{"formula": "α-quartz SiO₂", "case": "carbon–zirconium complex (C_O–Zr_Si), in its lowest form at each charge", "xc": "r²SCAN", "remark": "depends on the cell's size; not checked against measurements", "Ω_rel for q = +2 with EF at the valence-band maximum [Å³]": 9.0, "relaxation volume at charge +2, Fermi level at the bottom of the conduction band [Å³]": 38.8, "biaxial strain coefficient of the formation energy ((001) plane, tensile strain positive) in charge state +2, Fermi energy at the valence-band maximum [meV/%]": -78, "strain derivative of the defect formation energy for uniaxial stress along [100] (tensile strain positive), charge state +2, EF at the VBM, minimum over defect orientations [meV/%]": -163, "max ∂E_form/∂ε for [100] uniaxial stress, tension positive, maximum taken over orientations, charge state q = +2, εF = VBM [meV/%]": 59}